Calculated properties

crystal	space group	system	method	energy above the competing phase assemblage in the local-density approximation [meV/atom]
Fe₃Sc₂Si₃	P4/nmm	compare: mixture	LDA against the same mixture relaxed again	54
W₄HfC₅	R3m	compare: mixture	LDA against the same mixture relaxed again	88
Os3CuAl6	P4/mmm	compare: mixture	LDA against the same mixture relaxed again	22
NiTh4N4	I4/mmm	compare: mixture	LDA against the same mixture relaxed again	6